First-principles data

Fe₅Ni₃(110) in P4/mmm by DFT-r2SCAN → E_surf 2.30 J/m2